First-principles data

Crystal & Symmetry & Case & Functional & Remark & Result \\
\hline
gas-phase dissociative electron attachment e⁻ + PtCl2(tmeda) → PtCl(tmeda) + Cl⁻ & - & tmeda: tetramethylethylenediamine & r2SCAN-D4//ωB97X-D3(BJ) & not checked against measurements & thermochemical reaction threshold ΔE(0 K) 0.51 eV \\
amorphous indium gallium zinc oxide with an atomic ratio of In:Ga:Zn = 2:3:1 & - & 12 O atoms (those within 4 Å of the defect) at an O vacancy holding one H (charge -1; as H on metal; the missing O was bonded to 3 In; nearest metals In at 1.8 Å, In at 2.3 Å, In at 2.5 Å, Zn at 2.9 Å and Ga at 3.0 Å) & r²SCAN & not checked against measurements; a learned potential made the glass; metals trap two of the electrons, and in HSE06 such forms are almost never as stable as charge +1; without the cell's charged background, about 0.2 eV higher per unit of positive charge & initial-state ⟨EB(defect) − EB(no defect)⟩ for the O 1s level of the same atoms 0.08 eV \\
rock salt Al0.75Sc0.25N with Zn on 4.17% of the cation sites and Hf on 4.17% of the cation sites & - & stress-free, one quasi-random Al32Sc12Hf2Zn2N48 cell & HSE06 on r2SCAN+rVV10 geometries & this method missed its lab check & theoretical band gap (counting any defect levels) 2.7 eV \\
amorphous indium gallium zinc oxide with an atomic ratio of In:Ga:Zn = 2:1:3 & - & O atom (neighbours Zn at 1.94 Å (which has 4 O), Zn at 1.97 Å (4 O), In at 2.08 Å (5 O), Zn at 2.47 Å (5 O); 3.86 Å from the defect) at an O vacancy (charge +2; the missing O was bonded to 1 In and 3 Zn; nearest metals Zn at 1.9 Å, Zn at 2.1 Å, In at 2.5 Å, Zn at 2.6 Å and Zn at 3.1 Å) & r2SCAN ΔSCF & not checked against measurements; a learned potential made the glass; without the cell's charged background, about 0.2 eV higher per unit of positive charge & EB(O 1s) − ⟨EB(O 1s, defect-free film)⟩ -0.58 eV \\
amorphous gallium zinc oxide with an atomic Ga:Zn ratio of 1:2 & - & Zn atom (bonded to 5 O; 3.58 Å from the defect) at an O vacancy (charge +2; the missing O was bonded to 1 Ga and 2 Zn; nearest metals Zn at 1.8 Å, Ga at 1.9 Å, Zn at 2.2 Å, Ga at 3.1 Å and Zn at 3.4 Å) & LAK on r2SCAN geometries & such values missed their lab check; a learned potential made the glass; includes a lasting rearrangement of the glass & ⁶⁷Zn quadrupolar coupling constant C_Q 11.6 MHz \\
shorted FeCAP made of (001)-oriented Pca21 Hf₀.₅Zr₀.₅O₂ and (111)-oriented, nitrogen-terminated TiN electrodes & - & 8 cation planes thick, ordered alloy, rock-salt TiN strained to fit the film, abrupt single-domain model, polarization counted from cubic fluorite, with 1/2 H added for each outermost cation at its top interface, polarized toward the top interface, planes counted from the interface that the polarization points away from & r2SCAN+rVV10 & not checked against measurements; an electrode reconstructed & layer-resolved out-of-plane cation–anion polar shift (cation layer 2) 0.34 Å; layer-resolved out-of-plane cation–anion polar shift (cation layer 3) 0.34 Å; layer-resolved out-of-plane cation–anion polar shift (cation layer 4) 0.35 Å; layer-resolved out-of-plane cation–anion polar shift (cation layer 5) 0.35 Å; layer-resolved out-of-plane cation–anion polar shift (cation layer 6) 0.37 Å; layer-resolved out-of-plane cation–anion polar shift (cation layer 7) 0.38 Å \\
pristine (100) face of MgO & - & ordered monolayer of the carboxylic acid C9H18O2 (R-COOH → RCOO* + H*, R = octyl, H* on a surface anion) & rev-vdW-DF2 & this kind of calculation missed its lab check & surface coverage that minimizes the energy per molecule (out of 3.25, 3.79 and 4.55) 4.55 molecules/nm² \\
near-interface V_Si at Al₂O₃/4H-SiC(0001) & - & 3.3 Å into the 4H-SiC from interface 1, the Si face, (0001), of 4H-SiC against Al2O3, at a site bonded to 4 C & HSE06 & one site in one model; the defect moves or rebonds away from this site; this method missed its lab check & +2/+1 CTL referenced to the 4H-SiC VBM 1.39 eV; +2/+1 defect level measured down from the conduction-band bottom of 4H-SiC 1.75 eV; thermodynamic transition level ε(+2/+1) relative to the valence band maximum of amorphous Al₂O₃ 2.93 eV; CTL (+2/+1) depth below the a-Al₂O₃ CBM 2.50 eV; +1/-1 CTL referenced to the 4H-SiC VBM 2.11 eV; +1/-1 defect level measured down from the conduction-band bottom of 4H-SiC 1.03 eV \\
gas-phase oxidative addition NbCp(CO)3 + CH4 → NbH(CH3)Cp(CO)3 & - & - & r2SCAN-D4//ωB97X-D3(BJ) & the same calculation in ωB97M-V missed its lab check on transition metals' reaction enthalpies & ΔHr(T = 298 K) 11.0 kJ/mol \\
first-order saddle point on the gas-phase protolysis pathway from SiCl(CH₃)₃ + CH₃CH₂OH to Si(CH₃)₃(OCH₂CH₃) + HCl & - & singlet path & ωB97X-D3(BJ) & - & bond-breaking Si···Cl distance 2.38 Å; Si-Cl Mayer bond order (breaking bond) 0.71; bond-breaking H···O distance 0.98 Å; H-O Mayer bond order (breaking bond) 0.86; forming Si–O bond length 2.06 Å; Mayer bond order of the incipient Si···O bond 0.48 \\
monoclinic HfO₂ & P2₁/c, #14 & Lu substituting for Hf paired with Si substituting for Hf, charge -1, atom: O with 1 Si at 1.63 Å, 1 Hf at 2.04 Å and 1 Lu at 2.25 Å, 1.6 Å from the defect & r2SCAN ΔSCF & such values missed their lab check & O 1s core-level shift relative to the same site in the perfect crystal 0.66 eV; O 1s core-level binding energy shift relative to the average over O sites in the perfect crystal 0.41 eV; O 1s initial-state CLS vs. the equivalent site in defect-free bulk 0.13 eV; final-state term of the O 1s CLS (referenced to the equivalent site in the defect-free bulk) 0.53 eV \\
ferromagnetic Ni(111) with subsurface interstitial O & - & the most weakly bound atom of an adsorbed layer of 4.2 O atoms/nm² (2 per cell), with the others left on the surface, most stable site up to 2.15 Å deep & BEEF-vdW on rescaled rev-vdW-DF2 geometries & the same calculation in rev-vdW-DF2 missed its lab check on pure metals & energy with respect to surface-adsorbed O 2.41 eV \\
4H-SiC & P6₃mc, #186 & N interstitial, 4H polytype, charge -1, no free-carrier scattering, 1e20 defects/cm³, averaged over directions & PBEsol (partly with r2SCAN force constants) + T-matrix and Boltzmann transport & the same calculation in r2SCAN missed its lab check on dopants that give free carriers; the defect's scattering is probably a little low; from a small supercell, whose images affect the defect strongly & κph at 300 K for a 20 nm phonon-boundary scattering length 24.8 W/m-K; κph at 300 K for a 100 nm phonon-boundary scattering length 52.5 W/m-K; κph at 300 K for a 1000 nm phonon-boundary scattering length 86.4 W/m-K \\
alpha-Al₂O₃ & - & Fe interstitial, charge +2 & r²SCAN & such values missed their lab check; the ground state's spin is unsure & initial-state O 1s core-level shift (CLS) in binding energy vs. pristine bulk, mean over 6 atoms 2.0 Å from the defect centre 1.65 eV; O 1s binding energy shift relative to defect-free bulk in the initial-state approximation (single atom 3.3 Å from the defect centre) 0.80 eV \\
indium aluminum phosphide InAlP₂ & P4̄m2, #115 & Ge substituting for P & r²SCAN & - & net atomic charge of Ge from Bader analysis, defect charge state +1 -1.09 e; net atomic charge of Ge from Bader analysis, defect charge state 0 -1.28 e; net atomic charge of Ge from Bader analysis, defect charge state -1 -1.45 e \\
F2 adsorbed on chlorinated rutile TiO2(110), with 2.6 terminal Cl and 2.6 bridging Cl per nm² & - & coverage 0.87 per nm², intact & r2SCAN+rVV10 & not checked against measurements; depends on the slab's thickness; at best metastable, as a reacted form is lower in r2SCAN+rVV10 & Ead (negative values indicate attraction to the surface) -0.33 eV \\